DFT-r2SCAN predicts that La2Pt3AgGe4 (#115) has an average net Bader charge per La atom of 1.64 e, an average net Bader charge per Pt atom of -1.19 e, an average net Bader charge per Ag atom of -0.26 e and an average net Bader charge per Ge atom of 0.14 e. DFT-r2SCAN gives ordered Hf0.5Ti0.5W7 (#65) an average net Bader charge per Hf atom of 1.21 e, an average net Bader charge per Ti atom of 1.27 e and an average net Bader charge per W atom of -0.18 e. DFT-r2SCAN gives La2MgCoAl (#123) an average net Bader charge per La atom of 1.00 e, an average net Bader charge per Mg atom of -0.38 e, an average net Bader charge per Co atom of -2.18 e and an average net Bader charge per Al atom of 0.56 e. r2SCAN+U predicts that ordered Cs2.5Li0.5FeF6 (#166) has an average net Bader charge per Cs atom of 0.93 e, an average net Bader charge per Li atom of 0.91 e, an average net Bader charge per Fe atom of 2.11 e and an average net Bader charge per F atom of -0.81 e.